Simulation summary

crystal, case, theory, remark, result
freestanding (100)-oriented tetragonal Hf0.5Zr0.5O2 (P42/nmc) thin film with a thickness of 8 cation layers, "orientation given in the axes of a 3.6 × 3.6 × 5.2 Å cell, Hf planes alternating with Zr planes, 1 H2O per surface, in-plane cell area 37 Å²", r²SCAN on r²SCAN+rVV10 geometries, the same calculation in r2SCAN+rVV10 missed its lab check; the bare film is only metastable; it may have no barrier to the lower form; only metastable, ΔE per adsorbed H2O with respect to the clean film (negative when adsorption is favored) -2.171 eV
freestanding (112)-oriented tetragonal ZrO2 (P42/nmc) thin film with a thickness of 8 cation layers, "indexed with a = 3.6 Å, b = 3.6 Å, c = 5.2 Å, O adatoms in a peroxo configuration, 1 per 37 Å² cell on each face", one-shot HSE06 on r²SCAN+rVV10 orbitals and geometries, not checked against measurements; the bare film is only metastable, "peroxide formation energy per added O, referenced to the clean slab and O2 (negative = exothermic) -0.216 eV; ΔIP vs. bare film (bulk VBM reference, mean of both surfaces) 0.36 eV"
a free-standing (101) film of 12 cation layers cut from polar orthorhombic (Pca21) HfO2, "polar axis c, 1×2 cell, with 1 × (O²⁻ added on the positive face and O²⁻ taken off on the negative face) per 73 Å² cell", PBEsol on r²SCAN+rVV10 geometries, not checked against measurements; the bare film is only metastable, (E − E_bare)/N for N charge pairs placed on the film's surfaces -2.966 eV